First-principles data

At the DFT (PBEsol) level, the $\mathrm{Ga_{Zn}}$ defect in Al$_{4}$ZnNi in I422, #97 (site fraction 1/4) shows an energy of substitution of 0.1 eV.

According to optB86b-vdW, the $\mathrm{Ta_{Ti}}$ defect (site 1 of 2) in ordered TiCoSb$_{0.25}$As$_{0.75}$ in P$\bar{4}$3m, #215 (site fraction 1/8) (remark: doubtful: it includes the strain energy of another functional's geometry) has an energy of substitution of 1.6 eV.

According to MACE-MPA-0 (machine-learned potential), Ga substituting for Al in Sc2Al in P63/mmc (1 in 12) has an energy of substitution of -0.4 eV.

According to PBE+D3, the $\mathrm{Ga_{Zn}}$ defect (site 2 of 2) in ordered Mg$_{0.25}$Zn$_{0.75}$O in I$\bar{4}$2m, #121 (site fraction 1/12) has an energy of substitution of -0.1 eV.

According to DFT (r2SCAN), the $\mathrm{Pd_{Au}}$ defect in InAu$_{2}$Lu in Fm$\bar{3}$m, #225 (site fraction 1/16) has an energy of substitution of -0.3 eV.

According to DFT (r2SCAN), the $\mathrm{Sn_{Al}}$ defect (next to 2 As and 2 P) in ordered AlP$_{0.25}$As$_{0.75}$ in Amm2, #38 (site fraction 1/32) (remark: doubtful) has an energy of substitution of 2.1 eV.

At the revTPSS level, the $\mathrm{F_{O}}$ defect (next to 2 Ge and 1 Si) in ordered Ge$_{0.5}$Si$_{0.5}$O$_{2}$ in Cmmm, #65 (site fraction 1/16) (remark: doubtful: it includes the strain energy of another functional's geometry) shows an energy of substitution of 2.2 eV.

At the DFT (r2SCAN) level, the $\mathrm{Ag_{Na}}$ defect in Be$_{2}$Na$_{2}$O$_{3}$ in P2$_{1}$/c, #14 (site fraction 1/8) shows an energy of substitution of 3.0 eV.

According to DFT (PBE), Sb substituting for Si in MnP-type NiSi in Pnma (1 in 16) (remark: doubtful: it includes the strain energy of another functional's geometry) has an energy of substitution of 1.8 eV.

At the DFT (r2SCAN) level, the $\mathrm{Br_{O}}$ defect (site 1 of 4) in ordered YTa$_{0.5}$Nb$_{0.5}$O$_{4}$ in C2, #5 (site fraction 1/16) shows an energy of substitution of 5.7 eV.

According to DFT (r2SCAN), the $\mathrm{N_{C}}$ defect in Si$_{2}$CGe in P3m1, #156 (site fraction 1/9) (remark: doubtful: it includes the strain energy of another functional's geometry) has an energy of substitution of 0.2 eV.

According to DFT (PBE), the $\mathrm{Al_{Zn}}$ defect in ordered Cd$_{0.5}$Zn$_{0.5}$S$_{0.5}$Se$_{0.5}$ in R3m, #160 (site fraction 1/7) has an energy of substitution of 0.4 eV.

At the DFT (LDA) level, the $\mathrm{Al_{Ge}}$ defect (site 1 of 2) in ScGe$_{2}$SbTe$_{5}$ in P3m1, #156 (site fraction 1/8) (remark: doubtful: it includes the strain energy of another functional's geometry) shows an energy of substitution of -0.2 eV.

At the PET-OMat-S (machine-learned potential) level, P substituting for S (site 1 of 4) in Cd3Zn3S4Se2 in P3m1 (1 in 12) shows an energy of substitution of 2.0 eV.

According to DFT (LDA), the $\mathrm{Bi_{Te}}$ defect (next to 3 Re) in MoReS$_{2}$Te$_{2}$ in P3m1, #156 (site fraction 1/8) (remark: doubtful: it includes the strain energy of another functional's geometry) has an energy of substitution of -0.1 eV.

According to DFT (r2SCAN), the $\mathrm{Ta_{Re}}$ defect in cubic rhenium trioxide (site fraction 1/8) (remark: doubtful) has an energy of substitution of -3.7 eV.

At the DFT (PBEsol) level, Pt substituting for Ag in Ag in Fm-3m (1 in 27) (remark: doubtful) shows an energy of substitution of -0.2 eV.

According to DFT (PBEsol), the $\mathrm{O_{N}}$ defect (3-fold site) in GaSr$_{6}$N$_{5}$ in P6$_{3}$/mcm, #193 (site fraction 1/10) (remark: doubtful: it includes the strain energy of another functional's geometry) has an energy of substitution of -3.0 eV.

At the DFT (PBE) level, the $\mathrm{Au_{Zn}}$ defect (site 1 of 2) in In$_{2}$Zn$_{2}$CdO$_{6}$ in R3m, #160 (site fraction 1/8) shows an energy of substitution of 4.0 eV.

At the DFT (PBEsol) level, the $\mathrm{Sb_{Cd}}$ defect in ordered Cd$_{0.25}$Zn$_{0.75}$S$_{0.75}$Se$_{0.25}$ in R3m, #160 (site fraction 1/4) shows an energy of substitution of 2.7 eV.

According to RPBE, the $\mathrm{Fe_{Ga}}$ defect in ordered Ga$_{0.5}$Al$_{0.5}$N in Pmc2$_{1}$, #26 (site fraction 1/8) (remark: doubtful: it includes the strain energy of another functional's geometry) has an energy of substitution of 1.6 eV.

According to DFT (PBEsol), the $\mathrm{Cr_{Mn}}$ defect in AuMn in Pm$\bar{3}$m, #221 (site fraction 1/16) (remark: not the ground state) has an energy of substitution of 1.4 eV.

According to DFT (PBEsol), the $\mathrm{Sn_{Al}}$ defect (site 2 of 3) in Al$_{3}$Ga$_{4}$As$_{7}$ in R3m, #160 (site fraction 1/9) (remark: doubtful: it relaxed to a cell whose proportions differ from the given one's by over 8%) has an energy of substitution of 1.6 eV.

According to PET-MAD-S 1.6 (machine-learned potential), As substituting for Si (next to 4 Ni and 5 Pd) in PdNiSi in Cm (1 in 9) has an energy of substitution of 1.0 eV.